Simulation summary

hybrid DFT (HSE06) predicts that the (010) surface of Al5 Cu1 Pt1 Sr1 in Imm2, No. 44 (10.9 Å thick film) (remark: doubtful: it includes the strain energy of another functional's geometry) has a surface energy of 1.3 J/m².
TM predicts that ZrPdIn5 in P4/mmm has a DOS within ~0.4 eV of E<sub>F</sub> of 0.462 states/eV per atom.
DFT (r2SCAN) gives Ag substituting for In in Rh3In3Ga in R-3m (16.7% Ag) a DOS within ~0.4 eV of E<sub>F</sub> of 0.442 states/eV per atom.
DD-PBE0 predicts that a substitutional Sr impurity at the Y site (SrY) in orthorhombic LaYO<sub>3</sub> (1/8 substitution) (remark: doubtful: the run may have ended in a false, metastable or unconverged electronic or spin state) has a maximum spin magnetic moment on a single atom of 0.203 μB.
mBEEF gives the (110) surface of H1 Mg1 N1 in Ama2, No. 40 (8.8 Å thick film) an ionization potential (IP) of 5.0 eV.
rVV10 gives a sheet of Hf3VS4Se4 in Pm (1 layer) a cleavage energy E<sub>cl</sub> of 0.4 J/m².
rVV10 predicts that a 2D sheet of α-RuI<sub>3</sub> in R-3, No. 148 (1 layer thick) has an E<sub>form</sub> of -0.3 eV/atom.
DFT (r2SCAN) predicts that a neutral H interstitial defect (H<sub>i</sub>) in La3 O1 Sc1 in Pm-3m, No. 221 (periodic cell with 35 atoms) has a DOS within ~0.4 eV of E<sub>F</sub> of 0.916 states/eV per atom.
r2SCAN+rVV10 gives a neutral vacancy on the Zn sublattice (VZn) (site 3 of 3) in In1 O6 Sc1 Zn3 in R3m, No. 160 (periodic cell with 33 atoms) a theoretical widest gap in the density of states around E<sub>F</sub> of 1.792 eV and a theoretical ε(lowest unoccupied) − ε(highest occupied) of 0.000 eV.
WC gives Au5Zn4Al in P4/mmm (remark: doubtful: it includes the strain energy of another functional's geometry) an E<sub>form</sub> of -0.3 eV/atom.
HSEsol gives the (110) surface of Ba3Mg4La in P4/mmm (14.6 Å film) a DOS within ~0.2 eV of E<sub>F</sub> of 0.918 states/eV per atom.
HSEsol predicts that the (110) surface of TiTa2Ru4Al in P4/mmm (6.6 Å film) has a vacuum work function of 4.8 eV.
r2SCAN+SOC predicts that a neutral Hf antisite on the Ga site (HfGa) (next to 4 Ga, 2 Hf and 6 Ti) in Ga6 Hf1 Ti5 in Immm, No. 71 (periodic cell with 36 atoms) has a DOS within ~0.4 eV of E<sub>F</sub> of 0.710 states/eV per atom.
hybrid DFT (HSE06) predicts that the (100) surface of Au2 Hf2 In1 in P4<sub>2</sub>/mnm, No. 136 (11.2 Å thick film) has a theoretical electronic band gap of 0.0 eV.
optB88-vdW gives Ir3 Y2 Zn1 in R-3m, No. 166 a DOS within ~0.4 eV of E<sub>F</sub> of 0.698 states/eV per atom.
MS-B86bl predicts that a substitutional Sc impurity at the Hf site (ScHf) (site 2 of 4) in C3 Hf7 in R-3m, No. 166 (1/28 substitution) has a DOS within ~0.4 eV of E<sub>F</sub> of 0.583 states/eV per atom.